{"formula": "(110)-oriented cubic MgIr₂In surface", "sg": "No. 225", "case": "11.1 Å film", "xc": "optB88-vdW", "computed band gap [eV]": 0.00}
{"formula": "(001)-oriented orthorhombic Pd₆CuAl₂ surface", "sg": "No. 69", "case": "18.2 Å film", "xc": "HSE06", "computed band gap [eV]": 0.00}
{"formula": "(10-10)-oriented trigonal V₂W surface", "sg": "No. 164", "case": "14.7 Å film", "xc": "HSEsol", "computed band gap [eV]": 0.00}
{"formula": "monoclinic Li₂AlBSe₄", "sg": "No. 5", "xc": "TASK", "computed band gap [eV]": 4.04}
{"formula": "orthorhombic Ti₃MoSi₄", "sg": "No. 47", "xc": "TM", "computed band gap [eV]": 0.00}
{"formula": "tetragonal Y₂NBi", "sg": "No. 129", "xc": "WC", "computed band gap [eV]": 0.00}
{"formula": "BaTiF6", "case": "(11-20) film, about 7 Å thick, with Cl for the outermost F", "xc": "r2SCAN", "computed band gap [eV]": 3.04}
{"formula": "Sc2O", "sg": "I41/amd", "case": "(100) surface, 10.9 Å film", "xc": "HSE06", "computed band gap [eV]": 0.00}